Simulation summary

| Compound | Space group | Method | Remark | Magnetization M [μ_B/atom] |
|---|---|---|---|---|
| orthorhombic Sr₃Y₂Si₃ | #64 | DFT (r2SCAN) | the magnetic order is undecided | 0.1 |
| hexagonal Co₃B₂ | #194 | DFT (r2SCAN) | - | 0.0 |